Computed values

With SevenNet-l3i5 (machine-learned potential), we obtain for trigonal Rh₇Co₂ (space group P-31m) (remark: not the ground state) an elastic constant C44 of 91.11 GPa, a Poisson's ratio (Hill average) of 0.303, a longitudinal speed of sound in a polycrystal of 5.489 km/s, a transverse speed of sound in a polycrystal of 2.919 km/s and an elastic Debye temperature of 407.0 K. Calculations on LaInZnTeSe2 (space group Pm) with HSE06 hybrid DFT yield a transverse speed of sound in a polycrystal of 1.542 km/s and an elastic Debye temperature of 158.9 K.